Computed values

crystal; case; theory; remark; transition-state level on the energy profile, with the gas-phase reactant as zero [eV]
the reaction CH3OH* → CH2OH* + H* on Ru(10-15) precovered with 8.9 CO per nm²; 1.35 nm² cell; RPBE//rev-vdW-DF2; "the barrier may be too high, as the path starts above the reactants' lowest state; the layer rearranges into a higher form than its reference, and a lower one may exist; the search may have missed a lower arrangement of the layer; any barrier to entering the layer is left out"; 1.24
surface reaction HCHO* → CH2* + O* over Mo(110) in the presence of 2.3 adsorbed acac groups per nm²; 1.75 nm² cell, acac: acetylacetonate; r²SCAN+rVV10//rev-vdW-DF2; "the same calculation in rev-vdW-DF2 missed its lab check on clean surfaces' barriers; the layer has a lower arrangement that the search missed; any barrier to entering the layer is left out"; -1.93
(CH3)2NNH2* dissociation into N(CH3)2* and NH2* on Rh(111) with 3.0 preadsorbed CH2CHCH2 per nm²; periodic surface cell of 1.01 square nanometres; rev-vdW-DF2; "this method missed its lab check on clean surfaces' barriers; any barrier to entering the layer is left out"; -0.48
the reaction Ir(CH2CHCH2)3* → Ir(CH2CHCH2)2* + CH2CHCH2* on Ir(211) precovered with 7.7 CO per nm²; 1.82 nm² cell; rev-vdW-DF2; "this method missed its lab check on clean surfaces' barriers; any barrier to entering the layer is left out"; -2.13